Simulation summary

Compound	Space group	Theory	Volume per atom [A^3/atom]
Li2AsBiO6	R3	AM05	11.4